1. amorphous SiO2 with 4.1 OH/nm², band of the antisymmetric C-H stretch of CH3 bonded to C (4 modes per cell) at the reacting site after the step O-H* + SiMe3(NEt2) → O-SiMe2(NEt2)* + CH4, 1.5 nm² supercell: DFT (PBEsol) (remark: such values missed their lab check in r2SCAN+rVV10; one small patch, and a learned potential made the glass; the product may have lower forms) intensity-weighted average harmonic wavenumber 3037 cm^-1